DFT results

Formula; Case; Functional; Remark; Minimum Cl-Ti distance between adsorbate Cl and surface Ti [Å]
SiMeCl3 adsorbed on bare TiN(100); adsorbed without dissociation, 0.86/nm²; rev-vdW-DF2; at best metastable, as a reacted form is lower in r2SCAN+rVV10; 2.53
GeCl4 adsorbed on the clean C54 TiSi2(001) surface; coverage 0.64 per nm², reacted: split into Ge (on Si) and 4 × Cl (on Ti), 4 Ge-Cl bonds opened; rev-vdW-DF2; "the thin slab distorts; the surface is metastable, as it has a lower form"; 2.26